{"compound": "lone Mo adatom on the Mg-alloyed Cu(100) surface, with Mg in 25% of top-layer sites", "method": "PBEsol", "remark": "not checked against measurements; the adatom is metastable, as it's lower once it enters or rearranges the surface; the added element's arrangement is assumed", "lowest-barrier direction's hop activation energy [eV]": 0.679, "activation energy for adatom exchange with a surface atom [eV]": 0.701}
{"compound": "lone Cu adatom on the Pb-alloyed Ru(0001) surface, with Pb in 25% of top-layer sites", "method": "r2SCAN+rVV10", "remark": "not checked against measurements; the slab's magnetism may be an artefact; the added element's arrangement is assumed", "lowest-barrier direction's hop activation energy [eV]": 0.641, "activation energy for adatom exchange with a surface atom [eV]": 1.174}
{"compound": "single Mo adatom on the Mo/Ta(110) surface alloy with 25% Mo in the top layer", "method": "PBEsol", "remark": "not checked against measurements; the added element's arrangement is assumed", "lowest-barrier direction's hop activation energy [eV]": 1.123}
{"compound": "single Mo atom adsorbed on monolayer WS₂", "method": "r2SCAN+rVV10", "remark": "this method missed its lab check on barriers; functionals disagree on its spin", "lowest-barrier direction's hop activation energy [eV]": 0.081}
{"compound": "lone Ru adatom on the Ir-alloyed W(110) surface, with Ir in 25% of top-layer sites", "method": "RPBE", "remark": "not checked against measurements; the added element's arrangement is assumed", "lowest-barrier direction's hop activation energy [eV]": 0.974}
{"compound": "a single P adatom on Ir(111)", "method": "PBEsol", "remark": "the same calculation in r2SCAN+rVV10 missed its lab check on barriers", "lowest-barrier direction's hop activation energy [eV]": 0.514}
{"compound": "single Mo atom adsorbed on the Ti(0001) surface at a biaxial tensile strain of 1.5%", "method": "PBEsol", "remark": "not checked against measurements; a lower route may have been missed; functionals disagree on its spin", "lowest-barrier direction's hop activation energy [eV]": 0.231}
{"compound": "Si adatom on bare TiN(111), Ti-terminated", "method": "r2SCAN+rVV10", "remark": "this method missed its lab check on barriers; the program warned about an electronic state; the slab's magnetism may be an artefact", "lowest-barrier direction's hop activation energy [eV]": 0.248}